First-principles data

RhAsO$_{4}$ in No. 109 by DFT-r2SCAN => average ion-clamped dielectric constant 7.46
Ag2CuAsS4 in I-4 by DFT-r2SCAN => average ion-clamped dielectric constant 9.96
ErAgS$_{2}$ in No. 109 by DFT-r2SCAN => average ion-clamped dielectric constant 6.88
ordered GaSb$_{0.75}$As$_{0.25}$ in No. 215 by r²SCAN+rVV10 and r²SCAN => average ion-clamped dielectric constant 14.98 [experiment: GaSb0.75As0.25 (alloy): electronic permittivity 12.1 (film, 77 K, spectral thermal emittance)]